DFT results

compound  symmetry  method  magnetic moment per atom [μ_B/atom]
tetragonal CoMg30O32Ti  P4/mmm  r2SCAN+U  0.05